| compound | space group | method | remark | result | experimental value |
|---|---|---|---|---|---|
| rock-salt CaO | Fm-3m | BLYP | - | highest phonon at Γ with LO-TO splitting 532 cm⁻¹; LO phonon at Γ 532 cm⁻¹ | zone-centre LO phonon = 585 cm⁻¹ |
| zero-dimensional perovskite Cs4PbBr6 | - | PBE0 | - | highest phonon at Γ with LO-TO splitting 124 cm⁻¹ | - |
| rock-salt AgF | Fm-3m | revPBE+D3 | the same as without the splitting, since it is a metal in revPBE+D3 | highest phonon at Γ with LO-TO splitting 178 cm⁻¹ | zone-centre LO phonon = 9.6 THz, or 320 cm⁻¹ (NaCl structure) |
| K3SbS4 | Cmc2_1, no. 36 | PBEsol | - | highest phonon at Γ with LO-TO splitting 378 cm⁻¹ | - |
| fluorite CeO2 | - | revPBE+D3 | - | highest phonon at Γ with LO-TO splitting 522 cm⁻¹; LO phonon at Γ 522 cm⁻¹ | zone-centre LO phonon = 597 cm⁻¹ (fluorite) |
| monoclinic KYbW2O8 | - | LDA | the same as without the splitting, since it is a metal in LDA | highest phonon at Γ with LO-TO splitting 927 cm⁻¹ | - |
| yttrium vanadium oxide (YVO4) | I4_1/amd, no. 141 | r2SCAN+D4 | - | highest phonon at Γ with LO-TO splitting 973 cm⁻¹ | - |
| alpha-Sn | - | LAK | the same as without the splitting, since it has no polar mode | highest phonon at Γ with LO-TO splitting 176 cm⁻¹ | zone-centre LO phonon = 200 cm⁻¹ (298 K, semiconducting form) |
| chromium oxide (Cr2O3) | R-3c, no. 167 | HSE06 | - | highest phonon at Γ with LO-TO splitting 754 cm⁻¹ | - |
| fluorite CdF2 | Fm-3m | PBE+D3 | - | highest phonon at Γ with LO-TO splitting 367 cm⁻¹; LO phonon at Γ 367 cm⁻¹ | zone-centre LO phonon = 381 cm⁻¹ (fluorite, far-IR reflectance) |
| indium phosphide (InP) | - | B3LYP | - | highest phonon at Γ with LO-TO splitting 331 cm⁻¹; LO phonon at Γ 331 cm⁻¹ | zone-centre LO phonon = 344 cm⁻¹ (298 K) |
| silver molybdenum oxide (Ag2MoO4) | Fd-3m, no. 227 | PBE0 | - | highest phonon at Γ with LO-TO splitting 918 cm⁻¹ | - |